Computed values

* H-transfer step from adsorbed NH2N to the Mo(111) surface, NH2N* → NHN* + H*: optB88-vdW//rev-vdW-DF2 (remark: the same calculation in rev-vdW-DF2 missed its lab check) activation barrier from the adsorbed reactant 0.83 eV
* gaseous Ir(C2H4)2Cp: ωB97M-V//PBE0-D3(BJ) ground-state spin multiplicity 1
* CCN* → C2* + N* on the Si-terminated tetragonal MoSi2(112) surface: rev-vdW-DF2 (remark: a much lower path may exist) C-N distance in the transition state (breaking bond) 2.11 Å, magnitude of the transition state's imaginary frequency (rigid slab) 202 cm-1, net Bader charge on the adsorbate in the transition state -4.13 e, zero-point correction to the forward barrier -0.06 eV
* methylated a-SiO2 (SiOCH model) with 2.8 Si-CH3 and 1.4 OH per nm², reaction O-H* + Al(iBu)3 → O-Al(iBu)2* + isobutane (Al(iBu)3 = triisobutylaluminium), 1.45 nm² cell: optB88-vdW//r2SCAN+rVV10 (remark: r2SCAN+rVV10 missed its lab check on barriers; one patch of a glass that a learned potential made; the slab may have a lower form) transition-state energy (relative to the separated reactants) -1.25 eV
* gaseous Ru(EtCp)2, 10 Pa in 100 Pa of N2: unimolecular rate theory on r2SCAN-D4//PBE0-D3(BJ) (remark: the same calculation in ωB97M-V missed its lab check on main-group rates) log10 of an upper bound on the total one-step unimolecular decomposition rate in s⁻¹ (100 °C) -22.2, log10 of an upper bound on the total one-step unimolecular decomposition rate in s⁻¹ (200 °C) -13.3, log10 of an upper bound on the total one-step unimolecular decomposition rate in s⁻¹ (300 °C) -7.5, log10 of an upper bound on the total one-step unimolecular decomposition rate in s⁻¹ (400 °C) -3.5, temperature at which an upper bound on the total one-step unimolecular decomposition rate reaches 0.01 s⁻¹ 445 °C
* a shorted capacitor of polar (Pca21) Hf0.5Zr0.5O2 (001) between Si-ended CoSi2(001) electrodes, 8 cation planes thick, ordered alloy, fluorite-type CoSi2 strained to fit the film, abrupt single-domain model, polarization counted from cubic fluorite, with 1 O removed for each outermost cation at its top interface, polarized away from the top interface: LDA on r2SCAN+rVV10 geometries (remark: not checked against measurements; the electrode is strained by up to 5.1%) shift of the top interface's electron barrier from the stoichiometric interface's -0.02 eV
* amorphous Ga2O3, O atom (bonded to 4 Ga at 1.86 to 2.08 Å), defect-free, quenched sample 4: HSE06 on r2SCAN geometries (remark: such values missed their lab check; a learned potential made the glass) quadrupole coupling C_Q of ¹⁷O 4.44 MHz
* hydroxylated monoclinic ZrO2 (-111) surface with a bridging OH density of 4.5 nm⁻², reaction O-H* + MoCl5 → O-MoCl4* + HCl at a full inhibitor layer of acetylacetone (enol) (bound by Hacac + OH* → C5H7O2* + H2O; 3.0 per nm²), 1.33 nm² cell: optB88-vdW//r2SCAN+rVV10 (remark: not checked against measurements; an unconfirmed saddle; the adsorbed precursor is ionized, so this holds only at about one per cell) activation barrier (from the adsorbed state) 2.06 eV
* exchange reaction Pt(CH3)2(CO)2(g) + SiH2Cl2(g) → Pt(CH3)Cl(CO)2(g) + SiH2ClCH3(g): ωB97X-D3(BJ) activation entropy at 298 K and 1 bar (from separated reactants, singlet path) -197.6 J/(mol K), zero-point contribution to the activation enthalpy (from separated reactants, singlet path) 4.2 kJ/mol
* gaseous NbCl4(OH): PBE0-D3(BJ) shortest Nb-Cl distance (centre to ligand) 2.272 Å, longest Nb-Cl distance (centre to ligand) 2.342 Å, Nb-O distance (centre to ligand) 1.861 Å, intrinsic atomic orbital charge on the central Nb 1.44 e, Bader charge on the central Nb 2.56 e
* shandite (Ni3Pb2S2), r2SCAN structure: r2SCAN+SOC + Boltzmann transport with a constant mean free path (remark: the same calculation in r2SCAN missed its lab check) apparent carrier density from the size of the mean Hall coefficient at 295 K 1.13 ×10²² cm⁻³, Hall mobility at 295 K per nm of mean free path 1.66 cm²/(V s)
* gas-phase reaction Al(N(CH3)2)I2 → AlHI2 + CH3NCH2: r2SCAN+rVV10//PBE0-D3(BJ) (remark: not checked against measurements) reaction enthalpy at 298 K 193.1 kJ/mol
* gas-phase dissociative ionization e⁻ + GeMe2F → GeMeF⁺ + CH3 + 2 e⁻: ωB97M-V//ωB97X-D3(BJ) (remark: not checked against measurements) thermochemical threshold energy at 0 K 10.60 eV
* N on O's site near the interface of amorphous Al2O3 on amorphous InGaZnO4, 2.5 Å into the amorphous InGaZnO4 from interface 1: HSE06 (remark: one site in one model; a metastable level; the glass itself may hold the carrier; this method missed its lab check) transition level above valence band of amorphous InGaZnO4 (0/-1) 1.67 eV
* P42/nmc tetragonal modification of Hf0.5Zr0.5O2, clamped to the polar phase's (111) plane at -2% biaxial strain, in its own lowest orientation, one quasi-random Hf16Zr16O64 cell: r2SCAN+rVV10 (remark: the tetragonal cell is distorted, and is tetragonal only on average) volume per cation site 34.24 Å³, mean in-plane stress (positive if tensile) 2.3 GPa
* an extra In atom in hydrogenated amorphous silicon, with 10% H, charge +3, mean over cells' lowest sites: r2SCAN (remark: a learned potential made the glass; charge or spin leaves the guest in some cells) net spin moment 0 μB